First-principles data

| crystal | space group | method | result | observed |
|---|---|---|---|---|
| ZnSe | R3m | r2SCAN meta-GGA | DOS effective mass m_d* of the conduction band 0.13 m0; conduction-band effective DOS at room temperature 1.2e+18 cm⁻³; CB1–CB2 separation 0.90 eV; hole effective mass 0.96 m0; density of states effective mass of holes 1.6 m0; effective density of states in the valence band at room temperature 5.1e+19 cm⁻³ | ZnSe (phase not stated): hole mass 0.6 m_e (300 K, zincblende and wurtzite not distinguished) |
| C₂H₃CuN₄ | P2₁/c, #14 | r²SCAN+rVV10 | average QTAIM atomic volume of Cu 14.8 Å^3; average QTAIM atomic volume of C 6.7 Å^3; average QTAIM atomic volume of N 12.8 Å^3; average QTAIM atomic volume of H 4.1 Å^3 | - |
| Cu₅Zn | C2/m, #12 | r2SCAN meta-GGA | EFG V_zz (Zn) -0.21 ×10²¹ V/m²; η_Q(Zn) 0.44; Zn quadrupolar coupling constant C_Q (absolute value) 0.605 MHz; highest Zn NQR frequency 0.175 MHz | - |
| Fe₂Ti₃V(PO₄)₆ | P1, #1 | r²SCAN+U | EFG V_zz (V) 6.85 ×10²¹ V/m²; η_Q(V) 0.85; V quadrupolar coupling constant C_Q (absolute value) 8.61 MHz; highest V NQR frequency 1.70 MHz | - |